Calculated properties

| formula | symmetry | case | method | remark | result |
|---|---|---|---|---|---|
| HoNi2Si2 | I4/mmm | - | r²SCAN | - | ρ 7.70 g/cm³; E_hull (compound itself excluded from the hull) -57 meV/atom; total density of states (TDOS) at EF 0.60 per eV per atom |
| CuGaSe2-based alloy (CuGaS2 fraction: 27%, dopant: Na, doping level: 10^18/cm³, growth temp.: 950 °C, anion share: 0.9, Cu share: 0.9) | - | - | Our DFT code (r²SCAN) | - | log₁₀ of the concentration of compensating charges in cm⁻³ 18.05; chemical potential excess over saturation -0.415 eV |
| Pd6Ge2P | P-62m | - | r²SCAN | - | ρ 10.24 g/cm³; E_hull (compound itself excluded from the hull) -5 meV/atom; E_coh 4.49 eV atom⁻¹; total density of states (TDOS) at EF 0.17 per eV per atom |
| BaCu4As2 | R-3m | - | r²SCAN | - | magnetization M 0.00 μB/atom |
| H–Si–O–Si(O)(O)–F dimer structure | - | - | GGA-PBE | - | destabilization energy from strain and crowding 0.34 eV per dimer; ionization energy 5.66 eV |
| Ti2Pb2O | P-3m1 | - | r²SCAN | - | magnetization M 0.00 μB/atom |
| pyrochlore calcium pyrotantalate | - | - | r²SCAN | - | ρ 6.48 g/cm³; E_hull (compound itself excluded from the hull) 15 meV/atom; E_coh 6.95 eV atom⁻¹ |
| Ag10HgSb | C2 | (0 0 1) face | GGA-PBEsol | - | WF 4.33 eV |
| Na3WO4Br | P63mc | - | r²SCAN | - | atomic volume 20.6 Å³ per atom |
| (CH3)3SiN(CH3)2 at a process temperature of 200 °C | - | - | Our DFT code (PBE-D3) | - | saddle-point energy on oxide 0.20 eV; oxide-surface reaction energy -0.72 eV |
| LaYTe3 | Fddd | - | r²SCAN+rVV10 | - | atomic volume 37.3 Å³ per atom |
| BaPtP | P-6m2 | - | r²SCAN | - | atomic volume 24.2 Å³ per atom |
| Si: silicon with 1 B and 2 O added, and 2 Si removed, in charge state −1, structure 2c0283 | - | - | Our DFT code (PBEsol) | - | energy referenced to the starting point -0.76 eV |
| K2BeBr4 | P21/m | - | HSE | - | calculated direct gap Eg^dir 5.55 eV |
| CsGdO2 | R3m | - | PET-OMat, on slabs that it relaxed and DFT didn't | - | weighted surface energy of the Wulff shape (slabs relaxed by MLIP only) 0.16 J m-2; fraction of the equilibrium crystal shape covered by its dominant {hkl} family, from slabs relaxed only with a machine-learning potential 64 %; Wulff shape flatness (slabs relaxed with an MLIP only) 3.97; Wulff shape elongation (slabs relaxed with an MLIP only) 1; sphericity of the equilibrium crystal shape (MLIP-only slab relaxation) 0.66 |
| NaHf3Pd5 | I4mm | - | r²SCAN+rVV10 | - | magnetization M 0.00 μB/atom |
| K8OBr6 | Fm-3m | - | r²SCAN | - | ρ 2.41 g/cm³; E_hull (compound itself excluded from the hull) 11 meV/atom; E_coh 2.99 eV atom⁻¹ |
| GaAs, doped with 10^18.45 cm⁻³ Zn, grown at 600 °C with anion share 0.45 and 10^−1 bar of hydrogen, annealed at 550 °C | - | - | Our DFT code (r²SCAN) | an upper limit | log₁₀ of the concentration of compensating charges in cm⁻³ 12 |
| lithium cesium tungstate | Cc | - | r²SCAN | - | E_f -2.42 eV atom⁻¹ |
| Pb4ZnF10 | I4/mmm | - | r²SCAN | - | ρ 7.94 g/cm³; E_hull (compound itself excluded from the hull) 21 meV/atom; E_coh 3.98 eV atom⁻¹ |
| 15 nm Ge layer doped with 4×10²⁰ cm⁻³ P on a substrate doped with 1×10¹⁷ cm⁻³ Ga after annealing at 800 °C for 50 s | - | - | VASP (LDA) | - | N_active at the surface 7.38 10¹⁹ cm⁻³ |
| Br\|Si2\|Cl at −0.7% strain with 8.5×10¹² electrons per cm² | - | - | Our DFT code (LDA, rigid bands) | - | Stark shift of the band gap 3 meV; gate voltage 0.601 V; capacitance-equivalent SiO₂ thickness 1.45 nm |
| lithium bismuthate | R-3 | - | r²SCAN+rVV10 | - | atomic volume 12.2 Å³ per atom |
| hydrogen at 240 °C in copper with 100 ppm added scandium | - | - | VASP (PBEsol) | - | migration barrier ΔEm 0.410 eV; E_bind (trap) 0.0670 eV; log₁₀ of the apparent Sieverts' constant KS in mol/(m³·√Pa) -3.14; log₁₀ of the gas permeability in mol/(m·s·Pa^(1/2)) -13.45 |